Within r2SCAN, Sn6Se2S3 (C2) (remark: doubtful: the cell and its end members may not have kept one structure) is found to have a mixing energy relative to Sn6S5 and Sn6Se5 in the C2/m structure of 6.389 meV atom⁻¹.